- BiPo2O5F (P3m1): HSE06 calculated bandgap energy 3.05 eV
- tetragonal BaIr2O5 (P4/mmm): r2SCAN atomic volume 12.9 A^3/atom
- tetragonal Ti4CrGa3 (I4/mcm): r2SCAN density 5.93 g cm⁻³, energy relative to competing phases 0 meV atom⁻¹, atomisation energy per atom 4.29 eV per atom, density of states at the Fermi level 0.50 per eV per atom
- tetragonal LiCo2Rh (P4/mmm): r2SCAN atomic volume 12.0 A^3/atom
- trigonal GaSi5 (P-3m1): r2SCAN atomic volume 20.1 A^3/atom
- Sr2YMnO5 (Pmma): r2SCAN+U atomic volume 13.9 A^3/atom
- ScGa2CrSe6 (Cm): r2SCAN+rVV10 calculated bandgap energy 1.20 eV
- cubic Fe2AlSn (Fm-3m): r2SCAN atomic volume 14.1 A^3/atom